Formula  Method  Remark  Adsorbate binding energy (negative = attractive) [eV]  ΔE_f (vs. Al(s), CH4(g), H2(g)) [eV]
Al(CH3CH(CH2)CH3)2(EtCp) adsorbed on Al/Co-terminated CoAl(110)  RPBE//rev-vdW-DF2  the same calculation in rev-vdW-DF2 missed its lab check; the program warned about an electronic state  -0.32  14.16